NbRh6Ge6 (P6/mmm, hexagonal)
functional: r2SCAN meta-GGA
density of states within about 0.4 eV of the Fermi level: 0.418 states/eV per atom

NbVN2 (P-6, hexagonal), +1.5% biaxial strain in the (0001) plane
functional: DFT (PBE)
density of states within about 0.4 eV of the Fermi level: 0.194 states/eV per atom